DFT results

compound	symmetry	system	functional	relative permittivity εr (static, AMSET input)	effective polar optical phonon energy [meV]
cubic Au₂S	Pn-3m, cubic	temperature: 300, carriers: holes, doping: 19	phonons at Γ and the response to a field (r2SCAN+rVV10)	7.0	12
SnICl	Pnma	temperature: 300, bands: hse06, carriers: holes, doping: 19	phonons at Γ and the response to a field (r2SCAN+rVV10)	39.2	17
rhombohedral AlLaH₆	R-3, rhombohedral	temperature: 300, bands: hse06, carriers: holes, doping: 19	phonons at Γ and the response to a field (r2SCAN)	16.2	81
triclinic Nb₂Cs₃Cl₁₅	P-1, triclinic	temperature: 300, bands: hse06, carriers: holes, doping: 19	phonons at Γ and the response to a field (r2SCAN+rVV10)	6.9	21
Bi2S3	P63mc	temperature: 300, bands: hse06, carriers: electrons, doping: 19	phonons at Γ and the response to a field (r2SCAN+D4)	55.1	32
tetragonal CaHI	P4/nmm, tetragonal	-	phonons at Γ and the response to a field (r2SCAN+rVV10)	7.9	32
trigonal ThNa₂Sb₂	P-3m1, trigonal	temperature: 600, carriers: holes, doping: 19	phonons at Γ and the response to a field (r2SCAN+rVV10)	20.2	20
tetragonal SnMg₂O₄	P4₁22, tetragonal	temperature: 300, bands: hse06, carriers: electrons, doping: 19	phonons at Γ and the response to a field (r2SCAN)	8.0	78
rhombohedral Cu₃Na₂KAs₂	R-3m, rhombohedral	temperature: 600, bands: hse06, carriers: electrons, doping: 20	phonons at Γ and the response to a field (r2SCAN)	15.2	20
Li2CdGeTe4	I-42m	-	phonons at Γ and the response to a field (r2SCAN+rVV10)	9.6	19
rock-salt AgCl	Fm-3m, cubic	temperature: 300, carriers: holes, doping: 19	phonons at Γ and the response to a field (r2SCAN+rVV10)	10.0	23
orthorhombic Be₄ZnS₅	Imm2, orthorhombic	temperature: 300, bands: hse06, carriers: holes, doping: 19	phonons at Γ and the response to a field (r2SCAN)	7.5	62
CsRbPtC2	P3m1	temperature: 300, carriers: holes, doping: 19	phonons at Γ and the response to a field (r2SCAN+rVV10)	11.9	13
monoclinic InLaI₄	C2/m, monoclinic	-	phonons at Γ and the response to a field (r2SCAN+rVV10)	10.4	14
wurtzite ZnS	P63mc	temperature: 300, bands: hse06, carriers: holes, doping: 19	phonons at Γ and the response to a field (r2SCAN)	8.4	42
tetragonal AlZn₂CuS₄	I-42m, tetragonal	temperature: 300, bands: hse06, carriers: holes, doping: 19	phonons at Γ and the response to a field (r2SCAN)	8.3	42
tetragonal Al₂AgAsSe₂	I-4m2, tetragonal	temperature: 300, carriers: holes, doping: 19	phonons at Γ and the response to a field (r2SCAN+rVV10)	8.8	35
tetragonal CdBaTe₂	I4/mcm, tetragonal	temperature: 300, carriers: electrons, doping: 19	phonons at Γ and the response to a field (r2SCAN+rVV10)	14.9	17
cinnabar HgTe	P3₁21, trigonal	temperature: 300, carriers: electrons, doping: 19	phonons at Γ and the response to a field (r2SCAN+rVV10)	32.7	9
orthorhombic Ge₂AsP₃	Pnma, orthorhombic	temperature: 300, bands: hse06, carriers: holes, doping: 19	phonons at Γ and the response to a field (r2SCAN)	9.5	35
rhombohedral NaHSe	R3m, rhombohedral	temperature: 300, carriers: holes, doping: 19	phonons at Γ and the response to a field (r2SCAN+rVV10)	7.4	23
Bi₂Cs₃Br₉ perovskite	-	temperature: 300, bands: hse06, carriers: holes, doping: 19	phonons at Γ and the response to a field (r2SCAN+rVV10)	9.5	14
rhombohedral HoLiS₂	R-3m, rhombohedral	temperature: 300, carriers: holes, doping: 19	phonons at Γ and the response to a field (PBEsol)	18.0	42
orthorhombic BeIBr	Cmmm, orthorhombic	temperature: 300, carriers: holes, doping: 19	phonons at Γ and the response to a field (r2SCAN+rVV10)	4.1	62
tetragonal Ti₃ZrPb₄O₁₂	I4mm, tetragonal	temperature: 300, bands: hse06, carriers: holes, doping: 19	phonons at Γ and the response to a field (r2SCAN)	73.1	57
tetragonal SrLiN	P4₂/mmc, tetragonal	temperature: 300, bands: hse06, carriers: holes, doping: 19	phonons at Γ and the response to a field (r2SCAN+rVV10)	12.3	53
rhombohedral ScNaS₂	R-3m, rhombohedral	temperature: 300, bands: hse06, carriers: holes, doping: 19	phonons at Γ and the response to a field (r2SCAN)	14.2	44
zinc-blende InP	-	temperature: 300, bands: hse06, carriers: electrons, doping: 19	phonons at Γ and the response to a field (r2SCAN)	12.7	42
rhombohedral Al₂Zn₃Te₆	R3, rhombohedral	-	phonons at Γ and the response to a field (r2SCAN+rVV10)	9.9	25
LiBiS2	R-3m	temperature: 300, bands: hse06, carriers: holes, doping: 19	phonons at Γ and the response to a field (r2SCAN)	180.8	37
pyrite-type MgSe₂	Pa-3, cubic	temperature: 300, carriers: holes, doping: 19	phonons at Γ and the response to a field (r2SCAN+rVV10)	9.9	37
tetragonal InGeSbO₆	P4₂nm, tetragonal	temperature: 300, bands: hse06, carriers: holes, doping: 19	phonons at Γ and the response to a field (r2SCAN)	12.6	69